First-principles data

| Compound | Space group | Functional | Result |
|---|---|---|---|
| Pd2I5Br | Fdd2 | hybrid DFT (HSE06) | calculated least direct gap 0.50 eV |
| KCl2 | I4/mmm, no. 139 | hybrid DFT (HSE06) | calculated least direct gap 3.45 eV |
| InPF6 | R-3m, no. 166 | DFT (r2SCAN) | calculated least direct gap 5.22 eV |
| BeSiO2F2 | P-42_1m, no. 113 | rev-vdW-DF2 | calculated least direct gap 6.19 eV |
| Cs2AuP | Cmcm, no. 63 | DFT (PBE) | calculated least direct gap 0.91 eV |
| tetragonal RbCrF3 perovskite | I4/mcm, no. 140 | r2SCAN+rVV10 | calculated least direct gap 1.50 eV |
| Sr3GeO5 | P4/ncc, no. 130 | hybrid DFT (HSE06) | calculated least direct gap 4.59 eV; density 4.81 g/cm³; energy above competing phases 3 meV/atom |
| NaSr2NI2 | P-3m1 | DFT (r2SCAN) | calculated least direct gap 2.33 eV |